orthorhombic Sc3InO4Cl2Br2 in #42 by SCAN+rVV10 (remark: doubtful: it includes the strain energy of another functional's geometry) -> mixing enthalpy with respect to Pmm2 Sc2O2ClBr and Pmm2 In2O2ClBr 18.75 meV per atom